Simulation summary

Crystal; Case; Functional; Remark; Lowest resonant phonon-scattering frequency (sharp or broad, from the scattering phase shifts) [THz]
c-BAs; Co replacing B, q = -1, 3 unpaired spins; HSE06 (partly with r2SCAN force constants) + T-matrix; "not checked against measurements; leaves out scattering by the defect's spin or reorientation; from a small supercell, whose images affect the defect strongly"; 3.8
rock-salt MgO; Y replacing Mg, q = +1; HSE06 (partly with r2SCAN force constants) + T-matrix; "not checked against measurements; the defect's scattering is probably a little low; a charged defect's resonance can depend on the cell's size"; 5.6